Simulation summary

formula	space group	functional	remark	net spin moment [μB/atom]
IrPd$_{21}$Ge$_8$Te$_6$	Cm	r2SCAN meta-GGA	-	0.0
CsHf3B9	P6/mmm	r2SCAN meta-GGA	-	0.0
Pb$_2$SF$_2$	I4/mmm	r²SCAN+rVV10	-	0.0
Nb2O5	P41212	r2SCAN meta-GGA	-	0.0
Hf$_3$TaNi$_4$InSn$_3$	P-4m2	r2SCAN meta-GGA	-	0.0
Ga3AlN4	Cmcm	HSE06 hybrid DFT	-	0.0
CoOsP	Pnma	r2SCAN meta-GGA	-	0.5
InSe$_3$	P1	r²SCAN+rVV10	-	0.0
Li2Mg3Hg3SiS9	Cm	r²SCAN+rVV10	-	0.0
Mg11Zn4ScS16	I4/mmm	r2SCAN meta-GGA	-	0.0
KGa$_2$W$_6$N$_9$	P-6	r2SCAN meta-GGA	-	0.0
CsNaMnAs2O6	P21	r²SCAN+U	-	0.0
Ta7B2C6	P-3m1	revTPSS	-	0.0
CuZnGeO$_4$	P2$_1$/c	HSE06 hybrid DFT	the magnetic order is undecided	0.0
Ti3SnO8	P-4m2	r2SCAN meta-GGA	-	0.0
TiFeSi	P-62m	r²SCAN+rVV10	-	0.0
Bi$_2$SnO$_4$	I4/mmm	optB86b-vdW	-	0.0
SrLa$_7$Zr$_6$N$_{14}$	R-3	r2SCAN meta-GGA	-	0.0
Li$_{13}$Nb$_{16}$O$_{32}$	P-3m1	r2SCAN meta-GGA	-	0.0
Ba2ZnGa2N4	P21/c	r2SCAN meta-GGA	-	0.0
LaNd2TaO7	Cmcm	HSE06 hybrid DFT	4f moments left out	0.0
Rb$_2$KBiO$_3$	P2$_1$3	HSE06 hybrid DFT	-	0.0
Bi3Al5O12	Ia-3d	r2SCAN meta-GGA	-	0.0
Ag$_3$Ga$_4$O$_8$	R-3m	r2SCAN meta-GGA	-	0.0